Computed values

When the (010) surface of PdAu3In [Cmcm] (10.7 Å film) is calculated with r2SCAN, the mean distance to the nearest neighbour is 2.851 Å, the distance between the film's outermost nuclei is 8.496 Å and the shortest distance between two atoms is 2.851 Å.